Within HSE06, Pt3NiCa2As4 [P-4m2, #115] is found to have a calculated E_gap of 0.00 eV. Within r2SCAN, Ni6LaSi4 [P-6m2, #187] (remark: metallic, and in good metals electrons carry most of the heat) is found to have a ratio of bulk to shear moduli (K/G) of 2.33, a longitudinal sound velocity of 6.26 km s⁻¹, a transverse acoustic velocity of 3.27 km s⁻¹, an average sound velocity of 3.66 km s⁻¹, a T_Debye of 463 K and a minimum lattice thermal conductivity κ_min of 1.3 W/(m K). AcSmNa2Te4 [P2/m, #10] was studied in r2SCAN+rVV10, where its energy separation ΔE to the next valence band equals 0.00 eV. Al4RuLa [Pmma, #51] was studied in r2SCAN, where its Drude plasma frequency equals 3.51 eV, its r.m.s. Fermi speed equals 4.74 ×10⁵ m/s, its figure of merit ρ0λ equals 20.1 ×10⁻¹⁶ Ω m², its lowest free-carrier plasma energy equals 3.18 eV, its maximum plasma energy ħω_p equals 4.03 eV and its product of resistivity and electron mean free path along the most favourable axis equals 15.5 ×10⁻¹⁶ Ω m². Within r2SCAN, Zr2Sn [Pnma] is found to have a formation energy per atom of -0.53 eV per atom. Within r2SCAN, V12RhGa3 [Pmmm] is found to have a Drude plasma frequency of 1.89 eV, a r.m.s. Fermi speed of 1.29 ×10⁵ m/s, a figure of merit ρ0λ of 19.8 ×10⁻¹⁶ Ω m², a lowest free-carrier plasma energy of 1.82 eV, a maximum plasma energy ħω_p of 1.95 eV and a product of resistivity and electron mean free path along the most favourable axis of 19.1 ×10⁻¹⁶ Ω m². Zr2Pt3Zn [P4mm] was studied in r2SCAN, where its volume-specific absorption cross-section σ_abs/V of a small sphere in H₂O (400–700 nm) equals 9.3 μm²/μm³ and its volume-specific absorption cross-section σ_abs/V of a small sphere in H₂O (700–1350 nm) equals 5.1 μm²/μm³. SnRhSbO6 [P42nm, #102] was studied in r2SCAN, where its atomic volume equals 11.5 Å³/atom. Within r2SCAN+rVV10, BiAg2Te3 [Cmcm, #63] is found to have a shortest Ag–Te distance of 2.92 angstrom and a shortest Bi–Te distance of 3.01 angstrom. RuMg2La [Pnma, #62] was studied in r2SCAN, where its interband imaginary permittivity ε″ at 3 eV equals 13 and its interband imaginary permittivity ε″ at 5 eV equals 5.0. Sn3GaRh4La2 [P-4m2, #115] was studied in r2SCAN, where its unscreened Drude plasma frequency ħω_p equals 3.71 eV, its lowest principal unscreened plasma frequency equals 2.33 eV, its position of the lowest plasmon resonance equals 13.02 eV, its opaque-surface solar absorptance α_sol equals 43 %, its T_lum (film thickness 10 nm) equals 29 % and its width of the energy range where the principal components of Re ε differ in sign equals 0.00 eV. YEr2K3S6 [C2/m, #12] was studied in r2SCAN+rVV10 shifted to the HSE06 gap (remark: 4f levels left out), where its direct absorption onset at α = 1 μm⁻¹ equals 4.02 eV, its calculated energy difference ΔE (absorption onset minus band gap) equals 0.76 eV, its direct absorption onset at α = 10 μm⁻¹ equals 4.09 eV, its direct optical absorption coefficient α at λ = 589 nm equals 0.00 per μm and its maximum theoretical PV efficiency for a 0.5-micrometer-thick absorber (direct absorption only) equals 0.0 %. PaIn2SrCl8 [Pmmm, #47] was studied in r2SCAN+rVV10, where its conduction-band effective mass along b equals 35 m_0. Ba2CuIn4Ga3 [P-4m2] was studied in r2SCAN, where its Cu NQCC (absolute value) equals 11.1 MHz and its highest nuclear quadrupole resonance frequency of copper equals 5.55 MHz. Within r2SCAN, Pt4Y2Ca3 [P21/c, #14] is found to have a N(EF) including spin-orbit coupling of 0.49 per eV per atom and a cohesion energy calculated with SO coupling of 4.90 eV per atom. Cu2NiAl [P4/mmm] was studied in r2SCAN, where its principal EFG component Vzz at the Cu site equals -3.21 ×10²¹ V/m², its asymmetry parameter of the electric field gradient at Cu equals 0.79, its Cu NQCC (absolute value) equals 17.1 MHz, its highest nuclear quadrupole resonance frequency of copper equals 9.36 MHz, its principal EFG component Vzz at the Ni site equals -3.02 ×10²¹ V/m² and its asymmetry parameter of the electric field gradient at Ni equals 0.00. Within r2SCAN+rVV10, Ba11Cd6Sb12 [C2/m] is found to have a barium 5p occupation number per atom of 6.0, a centre of gravity of the occupied Ba 5p states with respect to the top of the valence band of -13.67 eV, a cadmium 4d occupation number per atom of 10, a centre of gravity of the occupied Cd 4d states with respect to the top of the valence band of -9.05 eV, an antimony 5s occupation number per atom of 1.8 and a centre of gravity of the occupied Sb 5s states with respect to the top of the valence band of -8.58 eV. GaRhMnCr [F-43m, #216] was studied in r2SCAN, where its density of states at the Fermi energy equals 0.37 per eV per atom. In the lab, Mo3YLiO8 (P3m1) shows a density of 5.72 g/cm³ (powder). Within r2SCAN+U, Mo3YLiO8 [P3m1, #156] is found to have a shear modulus of elasticity of 47.4 GPa, a Young's modulus (Y) of 127 GPa, a Poisson's ratio σ of 0.33, a theoretical density of 5.31 g cm⁻³, a B of 127 GPa and an A^U of 0.22. Within r2SCAN, TmP5 [P21/m, #11] is found to have an elastic constant C46 of -5.5 GPa. Zn4AgMg [F-43m, #216] was studied in r2SCAN, where its real dielectric function ε1(633 nm) equals -9.7 and its imaginary permittivity ε″ at 633 nm equals 45. Ga2IrRhSr [I-4m2, #119] was studied in r2SCAN, where its real dielectric function ε1(633 nm) equals -4.7 and its imaginary permittivity ε″ at 633 nm equals 19. Within r2SCAN, Rh2GaAl [P4/mmm] is found to have a product of resistivity and electron mean free path along the least favourable axis of 18.4 ×10⁻¹⁶ Ω m². Au2AgMg3YGd2 [Amm2, #38] was studied in r2SCAN, where its Drude plasma frequency equals 2.48 eV, its r.m.s. Fermi speed equals 2.81 ×10⁵ m/s, its figure of merit ρ0λ equals 25.0 ×10⁻¹⁶ Ω m², its lowest free-carrier plasma energy equals 2.35 eV, its maximum plasma energy ħω_p equals 2.65 eV and its product of resistivity and electron mean free path along the most favourable axis equals 21.4 ×10⁻¹⁶ Ω m². tetragonal NbO5P was studied in r2SCAN shifted to the HSE06 gap, where its long-wavelength limit of the optical refractive index n∞ equals 1.93, its electronic dielectric constant equals 3.71, its refractive index n (λ = 589 nm) equals 1.97, its birefringence Δn at long wavelengths equals 0.096, its birefringence Δn at 589 nm equals 0.099 and its Abbe value equals 32. Pu3LiK4O12 [Im-3m, #229] was studied in r2SCAN, where its formation energy per atom equals -2.49 eV per atom. IrGdH3 [Cmcm, #63] was studied in HSE06, where its calculated E_gap equals 0.00 eV. BiCaRbBr6 [P312, #149] was studied in r2SCAN+rVV10, where its principal EFG component Vzz at the Br site equals 19.4 ×10²¹ V/m², its asymmetry parameter of the electric field gradient at Br equals 0.44, its Br NQCC (absolute value) equals 145 MHz and its highest nuclear quadrupole resonance frequency of bromine equals 74.6 MHz. Al5RhHf [P4/mmm, #123] was studied in r2SCAN, where its reflectance at 450 nm equals 49 %, its reflectance at 550 nm equals 52 %, its reflectance at 633 nm equals 52 % and its reflectance at 650 nm equals 52 %. Within r2SCAN, LiZr2P3O12 [P21/c, #14] is found to have a principal EFG component Vzz at the Li site of -0.116 ×10²¹ V/m², an asymmetry parameter of the electric field gradient at Li of 0.75, a Li NQCC (absolute value) of 0.112 MHz and a highest nuclear quadrupole resonance frequency of lithium of 0.061 MHz. C11H10F2O2 [P-1, #2] was studied in r2SCAN+rVV10 shifted to the HSE06 gap, where its long-wavelength limit of the optical refractive index n∞ equals 1.80, its electronic dielectric constant equals 3.25, its refractive index n (λ = 589 nm) equals 1.91, its birefringence Δn at long wavelengths equals 0.586, its birefringence Δn at 589 nm equals 0.766 and its direct absorption onset at α = 1 μm⁻¹ equals 3.36 eV. Within r2SCAN, Ga2InNi9 [P4/mmm, #123] is found to have a Drude plasma frequency of 3.80 eV, a r.m.s. Fermi speed of 3.41 ×10⁵ m/s, a figure of merit ρ0λ of 13.6 ×10⁻¹⁶ Ω m², a lowest free-carrier plasma energy of 3.43 eV, a maximum plasma energy ħω_p of 3.97 eV and a product of resistivity and electron mean free path along the most favourable axis of 12.5 ×10⁻¹⁶ Ω m².